DFT results

compound	space group	system	method	computed band gap [eV]
Os1 Te1 Ti1	F-43m, #216	same cell size and shape as TiFeTe	PBEsol+DMFT	0.9